Simulation summary

| crystal | space group | system | functional | remark | result |
|---|---|---|---|---|---|
| SiI4 adsorbed on bare Ge(100), with buckled dimers (p(2×2)) | - | coverage 0.78 per nm², intact | RPBE-D3//r²SCAN+rVV10 | the same calculation in r2SCAN+rVV10 missed its lab check; partly dissociated, with a bond stretched by over 18%; at best metastable, as a reacted form is lower in r2SCAN+rVV10 | adsorption energy (negative if bound) -1.51 eV |
| hydroxylated m-ZrO$_2$($\bar{1}$11), bridging OH coverage 4.5 nm⁻² | - | reaction Ru(tmm)(CO)3 → Ru(tmm)(CO)2* + CO (Ru(tmm)(CO)3 = tricarbonyl(trimethylenemethane)ruthenium) at a full inhibitor layer of (dimethylamino)trimethylsilane (bound by SiMe3(NMe2) + H* → SiC3H9* + C2H7N; 3.0 per nm²), 1.33 nm² cell | ωB97M-V//r²SCAN+rVV10 | not checked against measurements; from a constrained structure, not a true saddle | transition-state energy (relative to the separated reactants) 3.18 eV; activation barrier (from the adsorbed state) 3.68 eV; shift of the transition-state energy by the inhibitor (inhibited less uninhibited surface, each at its best site) 2.50 eV |
| substitution of NH$_2$OH for H$_2$O in aqueous [Co(H$_2$O)$_6$]²⁺ to form [Co(NH$_2$OH)(H$_2$O)$_5$]²⁺ | - | ligand, in any protonation state: hydroxylamine | ωB97M-V/SMD//B3LYP-D4 with 12 explicit outer waters | this method missed its lab check; the method's mean absolute error on like measurements is 1.8 log units | log10 of the binding constant at 25 °C 3.8; standard Gibbs energy of reaction at 25 °C -21.7 kJ/mol |
| tetragonal ZrO$_2$ in P42/nmc with La at 12.5% and Ge at 6.25% of the cation sites and O vacancies at 3.12% of the O sites for charge neutrality | - | stress-free, one quasi-random Zr26La4Ge2O62 cell | r²SCAN+rVV10 | not checked against measurements; the tetragonal cell is distorted, and is tetragonal only on average | Hill bulk modulus 191 GPa; Hill shear modulus 55 GPa |
| gas-phase reaction ZnCl(hfac) → ZnCl + hfac | - | hfac: hexafluoroacetylacetonato | ωB97M-V//PBE0-D3(BJ) | not checked against measurements | bond dissociation enthalpy at 298 K 412.3 kJ/mol; Gibbs energy of reaction at 298 K and 1 bar 355 kJ/mol; Gibbs energy of reaction at 500 K and 1 bar 315 kJ/mol; Gibbs energy of reaction at 700 K and 1 bar 275 kJ/mol |
| wurtzite AlN | P6$_3$mc | $\mathrm{O_{i}}$ center, charge -2, no free-carrier scattering, 1e20 defects/cm³, averaged over directions | r²SCAN + T-matrix and Boltzmann transport | this method missed its lab check on dopants that give free carriers; the defect's scattering is probably a little low | lattice thermal conductivity at 200 K 166 W/(m K); lattice thermal conductivity at 400 K 95.5 W/(m K); lattice thermal conductivity at 600 K 70.7 W/(m K) |
| an adlayer of MeCp on Rh(211) | - | 1.78 nm² cell | rev-vdW-DF2 | not checked against measurements | mean formation energy per adsorbate (0.6 per nm², against CH4(g) and H2(g)) 3.89 eV; mean formation energy per adsorbate (1.1 per nm², against CH4(g) and H2(g)) 3.92 eV; mean formation energy per adsorbate (1.7 per nm², against CH4(g) and H2(g)) 4.02 eV; mean formation energy per adsorbate (2.2 per nm², against CH4(g) and H2(g)) 4.07 eV; mean formation energy per adsorbate (2.8 per nm², against CH4(g) and H2(g)) 4.43 eV; mean formation energy per adsorbate (3.4 per nm², against CH4(g) and H2(g)) 4.79 eV |
| amorphous indium zinc oxide with an atomic In:Zn ratio of 2:1 | - | In atom (bonded to 5 O; 3.39 Å from the defect) at interstitial H (charge +1; as a hydroxyl; nearest metals Zn at 2.3 Å, In at 2.6 Å, In at 2.6 Å, Zn at 2.6 Å and In at 2.9 Å) | LAK on r²SCAN geometries | such values missed their lab check, which had only other elements; a learned potential made the glass | quadrupole coupling C_Q of ¹¹⁵In -86 MHz |
| N dangling bond (backed by three Ga) with added H near the interface of Al2O3 on GaN(0001) | - | 1.2 Å into the GaN from interface 2, the N face, (000-1), of GaN against Al2O3 | HISS | one site in one model; shallow levels aren't counted; a lower structure may be missing | stable charge across the gap of GaN 0.00 e |
| CH$_3$CH(CH$_3$)NH$_2$–NiSi(010) adsorption system (nickel/silicon surface termination, Miller indices in the b < a < c setting) | - | - | r²SCAN+rVV10//rev-vdW-DF2 | the same calculation in rev-vdW-DF2 missed its lab check | adsorption energy (negative if bound) -1.77 eV; formation energy (against CH4(g), NH3(g) and H2(g)) 0.57 eV |
| amorphous InGaZnO$_4$ with a low mass density of 5.24 g cm⁻³ | - | Zn atom (bonded to 4 O; 3.87 Å from the defect) at interstitial H (charge -1; as a hydroxyl; nearest metals Zn at 2.4 Å, In at 2.6 Å, In at 3.0 Å, Ga at 3.2 Å and Ga at 3.2 Å) | r2SCAN | not checked against measurements; a learned potential made the glass; metals trap two of the electrons, and in HSE06 such forms are almost never as stable as charge +1; includes a lasting rearrangement of the glass; without the cell's charged background, about 0.2 eV higher per unit of positive charge; with the core hole its sign may differ | initial-state Zn 1s binding-energy shift (relative to its element's mean in the defect-free film) -0.04 eV; initial-state Zn 1s binding-energy shift (relative to the same atom without the defect) 0.12 eV |
| monoclinic HfO$_2$ | - | $\mathrm{Si_{Hf}}$–$\mathrm{H_{i}}$ pair, in its lowest form at each charge | HSE06 | not checked against measurements | transition level above valence band (+1/-1) 3.46 eV; pressure coefficient of the transition level's height above the valence band (+1/-1) 13 meV/GPa; pressure coefficient of the transition level's depth below the conduction band (+1/-1) -13 meV/GPa |
| SiF$_4$(a) → SiF$_3$(a) + F(a) on the W(110) facet | - | - | harmonic transition-state theory on RPBE//rev-vdW-DF2 | DFT didn't follow the whole path; the reactant is unbound in this method, so this means little | log10 of the forward rate constant in s⁻¹ (200 °C) 6.0; log10 of the forward rate constant in s⁻¹ (300 °C) 7.0; log10 of the forward rate constant in s⁻¹ (400 °C) 7.7 |
| tetragonal (P42/nmc) phase of HfO$_2$ doped with Ca on 6.25% of cation sites, with 3.12% of the O sites vacant for charge compensation | - | clamped to the polar phase's (001) plane at 0% biaxial strain, in its own lowest orientation, one quasi-random Hf30Ca2O62 cell | LDA | not checked against measurements; the tetragonal cell is distorted, and is tetragonal only on average | shortest edge of the pseudocubic cell 4.981 Å; middle edge of the pseudocubic cell 5.031 Å; longest edge of the pseudocubic cell 5.190 Å |
| wurtzite GaN with Sc on 33.3% of the cation sites | - | (0001) film at -3% biaxial strain, one quasi-random Ga32Sc16N48 cell, uniform polarization reversal through the layered hexagonal structure | r2SCAN | not checked against measurements | switching barrier 499.5 meV per formula unit; energy of the reversed state relative to the start, with the dopants left in place 0.9 meV per formula unit |
| elementary step COOH* + * → CO* + OH* on Si-terminated TaSi$_2$(10$\bar{1}$2) | - | - | harmonic transition-state theory on optB88-vdW//rev-vdW-DF2 | the same calculation in rev-vdW-DF2 missed its lab check on barriers; the surface itself rearranges | log10 of the forward rate constant in s⁻¹ (200 °C) 4.3; log10 of the forward rate constant in s⁻¹ (300 °C) 5.8; log10 of the forward rate constant in s⁻¹ (400 °C) 6.8; log10 of the backward rate constant in s⁻¹ (300 °C, per site at unit coverages) -4.0 |
| GaN (wurtzite), Zn content 33.3% and Ta content 16.7% of cation sites | - | stress-free, one quasi-random Ga24Zn16Ta8N48 cell, lowest unconstrained path found for polarization reversal in 48 formula units | HSE06 on r²SCAN+rVV10 geometries | - | calculated band gap (at the transition state) 2.5 eV |
| tetragonal (P42/nmc) HfO2 with La on 3.12% of the cation sites, Sc on 3.12% of the cation sites and compensating vacancies on 1.56% of the O sites | - | stress-free, one quasi-random Hf30LaScO63 cell | r²SCAN+rVV10 | the tetragonal cell is distorted, and is tetragonal only on average | mean Born effective charge of La 4.21 e; mean Born effective charge of Hf 5.21 e; mean Born effective charge of Sc 4.08 e; mean Born effective charge of O -2.61 e |
| reaction Nb(N(CH3)2)5(g) + 2 SiH3CH3(g) → NbSi2(s) + 5 CH3NCH2(g) + 9/2 H2(g) + 2 CH4(g) | - | - | optB88-vdW//rev-vdW-DF2 | this method missed its lab check, putting depositions too far uphill | electronic reaction energy 4.63 eV; reaction free energy with each gas at 1 bar (200 °C) -1.80 eV; reaction free energy with each gas at 1 bar (300 °C) -2.97 eV; reaction free energy with each gas at 1 bar (400 °C) -4.14 eV |
| freestanding rutile-type TiO$_2$ (P42/mnm) nanosheet with (101) faces and a thickness of 4 cation layers | - | bare | LDA on r²SCAN+rVV10 geometries | not checked against measurements | surface energy (mean of both faces) 1.3 J/m2; magnitude of the difference between its faces' vacuum levels 0.00 eV |
| NaAlSi | P4/nmm | r2SCAN structure | PBEsol | - | ballistic conductance per area (across the (001) plane) 0.0284 ×10¹⁵ S/m²; ballistic conductance per area (across the (100) plane) 0.153 ×10¹⁵ S/m²; ballistic conductance per area (across the (110) plane) 0.170 ×10¹⁵ S/m²; ballistic conductance per area (across the (101) plane) 0.135 ×10¹⁵ S/m²; ballistic conductance per area (across the (111) plane) 0.158 ×10¹⁵ S/m² |
| a-In–Ga–Zn–O with cation ratio In:Ga:Zn = 1:3:6 | - | O atom (neighbours Ga at 1.84 Å (which has 4 O), Ga at 1.87 Å (4 O), Zn at 2.01 Å (5 O)), defect-free, quenched sample 1 | r²SCAN ΔSCF | not checked against measurements; a learned potential made the glass | core-level O 1s binding-energy shift (relative to its element's mean in the defect-free film) 0.26 eV |
| (benzene)(1,3-cyclohexadiene)ruthenium adsorbed on diamond(100)-(2×1), with one H on each dimer atom | - | coverage 0.99 per nm², intact | r²SCAN+rVV10 | - | deformation energy of the surface 0.00 eV; deformation energy of the adsorbate 0.00 eV; interaction energy of the deformed adsorbate and surface -0.53 eV; nonlocal dispersion term of the adsorption energy -0.49 eV |
| Mg-doped wurtzite Al$_{0.67}$Sc$_{0.33}$N with 18.8% cation substitution and compensating N vacancies on 6.25% of N sites | - | stress-free, one quasi-random Al23Sc16Mg9N45 cell | HSE06 | this method missed its lab check | calculated band gap (counting any defect levels) 2.4 eV |